Computed values

compound  case  method  remark  energy relative to AbBcA BaCcB stacking [meV per unit cell]  interlayer spacing between the facing atomic planes [Å]
bilayer of α-In2Se3 (fourfold side up) on α-In2Se3 (fourfold side down) midway between AbBcA BaCcB and AbBcA CbAaC stacking  +1% in-plane biaxial strain, sites labeled bottom to top, uppercase for anions and lowercase for cations  r²SCAN+rVV10  not checked against measurements  23.56  3.194